| compound | symmetry | system | functional | remark | result |
|---|---|---|---|---|---|
| amorphous In-Zn-O with In:Zn = 1:5 | - | O atom (bonded to 1 In and 2 Zn; 1.76 Å from the defect) at interstitial H (charge +1; as a hydroxyl; nearest metals Zn at 2.2 Å, Zn at 2.4 Å, Zn at 2.4 Å, Zn at 2.7 Å and In at 2.7 Å) | DFT-r2SCAN | such values missed their lab check; a learned potential made the glass; includes a lasting rearrangement of the glass | electric quadrupole coupling constant C_Q of the O-17 nucleus 3.84 MHz; quadrupolar asymmetry parameter ηQ 0.42 |
| HfO2 (polar orthorhombic Pca2₁) doped with La on 6.25% of the cation sublattice and charge-balanced by vacancies on 1.56% of O sites | - | 0% biaxially strained (001) film, disorder represented by a single Hf30La2O63 SQS, concerted polarization flip, polar and spacer layers exchanging roles | HSE06 on r²SCAN+rVV10 geometries | - | calculated energy gap (at the transition state) 4.8 eV |
| bilayer of H-MoSTe (S-Mo-Te from the bottom) midway between AbA BaB and AbA CbC stacking | - | stacking sequence read from the bottom up, capital letters denote anions | rev-vdW-DF2 | not checked against measurements; rough, as the gap is nearly or fully closed | electrostatic potential step Δφ across the slab (vacuum above minus below) 2545.9 mV |
| clean Si(100)-p(2×2) with buckled dimers | - | C atom (in C4H12NSi; bonded to 2 H, N and C; one of 2 alike) of reacted SiH2(NEt2)2 (split into C4H12NSi (on Si) and C4H10N (on Si)), adsorbed at an areal density of 0.42/nm² | HSE06 ΔSCF on r²SCAN+rVV10 geometries | not checked against measurements; other products may be lower | core-level C 1s binding-energy shift relative to C bonded to 2 H, N and C in gaseous SiH2(NEt2)2 -0.02 eV |
| wurtzite AlN | P63mc | S on N's site next to a vacancy of N, in its lowest form at each charge | DD-r²SCAN | not checked against measurements | lowest principal value of the elastic dipole tensor for q = -1, EF = E_VBM (positive = expansive) 13.1 eV; intermediate principal double-force moment of the defect (elastic dipole, positive = expansive), charge -1, Fermi level at the top of the valence band 18.3 eV; maximum eigenvalue of the elastic dipole tensor Pij for q = -1 and EF = E_VBM (positive = expansive) 28.7 eV |
| CH2OH adsorbed on Mo(110) precovered with 6.2 I per nm² | - | 1.12 nm² cell | optB88-vdW//rev-vdW-DF2 | the same calculation in rev-vdW-DF2 missed its lab check on clean surfaces | formation energy (gas-phase references: CH4, H2O, H2) 1.30 eV; change in E_ads with respect to the pristine surface (positive = less strongly bound) 0.82 eV |
| cubic In2O3 (space group Ia-3) in which Bi replaces 3.12% of the In atoms (9.5×10²⁰ cm⁻³) | - | uncharged dopants in a regular array, each next to 6 oxygen atoms, r2SCAN lattice as before doping, point symmetry -3 at the dopant, SOC ignored | HSE06 on r²SCAN geometries | not checked against measurements; another form is close in energy, and other methods may prefer it | calculated mean energy of the in-gap dopant band (VBM = 0) 1.23 eV; calculated onset of the in-gap impurity band (VBM set to zero) 1.04 eV; calculated in-gap impurity band maximum above the valence band edge 1.24 eV; degree of filling of the impurity band in the forbidden gap 100 %; Bi character of the in-gap impurity band 27 %; fraction of the in-gap impurity band localized on the nearest neighbors of Bi 59 % |
| tantalum nitride (TaN) | P-62m | substitutional Ag on the Ta site (AgTa), lowest-energy inequivalent site | RPBE on r²SCAN geometries | not checked against measurements; may not be converged with the cell's size | Ag impurity formation energy, referenced to bulk Ag and bulk Ta 4.32 eV |
| AlIr | Pm-3m | Re diffusion via vacancies, substituting for Ir, as a complex with a vacant Ir site | DFT-r2SCAN | this method missed its lab check; the ideal crystal is unstable in this method; may not be converged with the cell's size; an upper bound | diffusion activation energy at constant vacancy concentration 6.02 eV |
| amorphous In-Ga oxide (In:Ga = 2:1) | - | O atom (bonded to 3 In at 2.00 to 2.13 Å), defect-free, quenched sample 7 | LAK on r²SCAN geometries | such values missed their lab check; a learned potential made the glass | electric quadrupole coupling constant C_Q of the O-17 nucleus 4.28 MHz |
| gas-phase ligand transfer Zr(N(CH3)2)4 + Al(CH3)3 -> Zr(N(CH3)2)3(CH3) + Al(N(CH3)2)(CH3)2 | - | - | collision-limit rate theory on ωB97M-V//ωB97X-D3(BJ) | not checked against measurements; no saddle was found, and the real rate may be far lower; the pair may be trapped as a complex | upper bound on log10(reaction probability per collision) at 100 °C (high-pressure limit) -0.9; upper bound on log10(reaction probability per collision) at 200 °C (high-pressure limit) -0.7; upper bound on log10(reaction probability per collision) at 300 °C (high-pressure limit) -0.6; upper bound on log10(reaction probability per collision) at 400 °C (high-pressure limit) -0.5 |
| gaseous PH2(SH) | - | name: (sulfanyl)phosphine | binary-encounter-Bethe (BEB) theory on Hartree-Fock orbitals with an ωB97M-V threshold | not checked against measurements | total electron impact ionisation cross-section at 10 eV 0.0208 Å²; total electron impact ionisation cross-section at 12 eV 0.710 Å² |
| 2-atom Cu cluster on the bare IrO2(110) surface | - | best structure from the search, no reaction with the substrate | DFT-PBEsol | the same calculation in r2SCAN+rVV10 missed its lab check; may include a change of the surface itself; the thin slab distorts | Eb/n relative to isolated adatoms (positive = attractive) 0.42 eV; ΔE for detaching one adatom to infinite separation on the surface 0.85 eV |
| slab model of the monoclinic Hf0.5Zr0.5O2 (001) surface (P21/c, free-standing, 6 cation layers) | - | Hf and Zr in alternate planes, 2×1 cell, bare, doped with 1 Si for Hf per 53 Å² cell, dopants in the outermost cation layer at the face with the lower vacuum level before doping | r²SCAN+rVV10 | not checked against measurements; includes a lasting rearrangement of the host | mean change on doping in the bond vectors of cation layer 1, counted from the face with the higher vacuum level before doping 0.02 Å; mean change on doping in the bond vectors of cation layer 2, counted from the face with the higher vacuum level before doping 0.02 Å; mean change on doping in the bond vectors of cation layer 3, counted from the face with the higher vacuum level before doping 0.03 Å; mean change on doping in the bond vectors of cation layer 4, counted from the face with the higher vacuum level before doping 0.08 Å; mean change on doping in the bond vectors of cation layer 5, counted from the face with the higher vacuum level before doping 0.26 Å; mean change on doping in the bond vectors of cation layer 6, counted from the face with the higher vacuum level before doping 0.56 Å |
| amorphous multicomponent oxide with In, Ga and Zn cations in a mole ratio of 2:1:3 | - | O atom (bonded to 2 In and 2 Zn; 3.83 Å from the defect) at interstitial H (charge -1; as H on metal; nearest metals Zn at 1.9 Å, In at 1.9 Å, Zn at 2.1 Å, Zn at 2.2 Å and In at 3.4 Å) | LAK on r²SCAN geometries | such values missed their lab check; a learned potential made the glass; usually not the lowest form at this charge; includes a lasting rearrangement of the glass | electric quadrupole coupling constant C_Q of the O-17 nucleus 2.30 MHz |
| gas-phase dissociation CrCp(CO)2(NO) → CrCp(CO)(NO) + CO | - | - | PBE0-D3(BJ)//ωB97X-D3(BJ) | not checked against measurements; the double hybrid and the other functionals disagree | bond dissociation energy (BDE) at 0 K 1.49 eV |